Calculated properties

compound & symmetry & functional & shear modulus G [GPa] & Young's modulus of elasticity [GPa] \\
\hline
Cd$_2$O$_4$Ti & #55 & r²SCAN & 54 & 145 \\